Task: estimate the r2SCAN result for IrPd6Ta2 [C2/m, no. 12].
Answer: bare conduction-electron plasma energy E_p 3.50 eV, smallest principal Drude plasma energy ħω_p 3.08 eV, lowest plasmon frequency 23.37 eV, solar energy absorption of an opaque layer 40 %, T_lum (film thickness 10 nm) 18 % and spectral width of the indefinite-permittivity range 0.00 eV

Task: estimate the r2SCAN shifted to the HSE06 gap result for O7ReTb3 [Amm2, no. 38] (remark: 4f levels left out).
Answer: computed energy difference ΔE (absorption onset minus band gap) 0.06 eV, optical absorption edge at 10 μm⁻¹ (direct transitions only) 2.63 eV, α_direct at λ = 589 nm 2.5 per μm and η_max of an ideal 0.5 μm thick solar cell (direct transitions only) 21.8 %

Task: estimate the r2SCAN result for Ni5SbSi [P4/mmm, no. 123].
Answer: resistivity–mean free path product along the worst axis 14.1 ×10⁻¹⁶ Ω m²

Task: estimate the r2SCAN result for CeLi2N2 [P-3m1, no. 164].
Answer: shear modulus μ 68.0 GPa, elastic modulus 171 GPa, Poisson's ratio ν 0.26, ρ 5.02 g/cm3, incompressibility K 117 GPa and universal anisotropic index 0.70